First-principles data

According to r²SCAN+rVV10, the reaction Ga(C2H5)3(g) → Ga(C2H5)2* + C2H5* (dissociative adsorption; Ga(C2H5)2 goes to the In adatom and C2H5 to the In rest atom) at an adatom and the nearest rest atom (bare In and bare In) on clean (2×2)-reconstructed InN(0001) with indium adatoms (1.30 nm² surface cell) has an interatomic distance of the newly created Ga-In bond in the reaction product of 2.77 Å and an interatomic distance of the newly created C-In bond in the reaction product of 2.22 Å.